NbIrCuPt (space group Pmmm)
functional: PBEsol+SOC
N(E) within ~0.2 eV of E_F: 0.915 states/eV per atom
mean Fermi velocity ⟨v_F⟩: 3.044 10⁵ m/s

La2ScSnN (space group P4/mmm), on the lattice of La2YSnN
functional: vdW-DF
N(E) within ~0.2 eV of E_F: 1.032 states/eV per atom

TaAl3 (space group P4/mmm)
functional: HSE
remark: doubtful
N(E) within ~0.2 eV of E_F: 0.304 states/eV per atom

Zr4RuRh (space group P4/mmm)
functional: WC
N(E) within ~0.2 eV of E_F: 0.786 states/eV per atom

Ti7GaN2 (space group Fm-3m)
functional: AM05
N(E) within ~0.2 eV of E_F: 1.027 states/eV per atom

AgZn2Ga (space group R3m), +3.38% shear strain between [1-100] and [11-20]
functional: r²SCAN
N(E) within ~0.2 eV of E_F: 0.263 states/eV per atom
mean Fermi velocity ⟨v_F⟩: 10.35 10⁵ m/s
elastic strain energy: 0.996 meV/atom
shear component of the stress tensor: 0.586 GPa

MoPt2 (space group Immm), +1.6% biaxial strain in the (100) plane
functional: HSE
N(E) within ~0.2 eV of E_F: 0.496 states/eV per atom
mean Fermi velocity ⟨v_F⟩: 6.428 10⁵ m/s
elastic strain energy: 13.95 meV/atom
average in-plane stress (tensile positive): 9.255 GPa

AgCd2Ga (space group R3m), on the lattice of AgZn2Ga
functional: GGA-PBEsol
N(E) within ~0.2 eV of E_F: 0.252 states/eV per atom
mean Fermi velocity ⟨v_F⟩: 10.54 10⁵ m/s

La2TlTe (space group Cmcm)
functional: DFT-LDA
N(E) within ~0.2 eV of E_F: 0.773 states/eV per atom

ScPdCu (space group Cmcm)
functional: GGA-PBEsol
N(E) within ~0.2 eV of E_F: 0.717 states/eV per atom
G_H: 40.99 GPa
Young's modulus (Voigt–Reuss–Hill average): 111.1 GPa
intraband plasma frequency ω_p (isotropic average): 4.522 eV
ρ × λ (directional average): 11.73 10⁻¹⁶ Ω m²
polycrystalline Poisson's ratio ν (Hill average): 0.355

Pd2In2Sn (space group P-3m1)
functional: GAM
N(E) within ~0.2 eV of E_F: 0.330 states/eV per atom

HfAu4Al3 (space group P4/mmm)
functional: DFT-LDA
N(E) within ~0.2 eV of E_F: 0.241 states/eV per atom

La2AlSi2 (space group Immm)
functional: OFR2
N(E) within ~0.2 eV of E_F: 0.720 states/eV per atom

Ru4Al3Si (space group Pmmm)
functional: HISS+SOC
remark: doubtful: the k-mesh, or the interpolation on it, may be too coarse
N(E) within ~0.2 eV of E_F: 0.397 states/eV per atom

Li2PdAl (space group F-43m), on the lattice of Li2AgAl
functional: HSE
N(E) within ~0.2 eV of E_F: 0.342 states/eV per atom
mean Fermi velocity ⟨v_F⟩: 9.524 10⁵ m/s

LaCu2B2C (space group I4/mmm)
functional: GGA-PBEsol
N(E) within ~0.2 eV of E_F: 0.427 states/eV per atom
G_H: 65.36 GPa
Young's modulus (Voigt–Reuss–Hill average): 169.9 GPa
c11: 235.8 GPa
c12: 117.3 GPa
c13: 109.5 GPa